Computed values

| formula | case | theory | remark | areal density of contacts from the film's Nb to the electrode's Ti [per nm²] | shortest length of contacts from the film's Nb to the electrode's Ti [Å] | mean length of contacts from the film's Nb to the electrode's Ti [Å] |
|---|---|---|---|---|---|---|
| a shorted capacitor of tetragonal (P4mm) KNbO3 (001) between TiN(001) electrodes | 16 cation planes thick, ending in NbO2 below and KO above, rock-salt TiN strained to fit the film, started as one domain, polarized away from the top interface, at the interface that the polarization points toward | r²SCAN+rVV10 | not checked against measurements; the electrode is strained by up to 6.0% | 25.4 | 2.86 | 2.86 |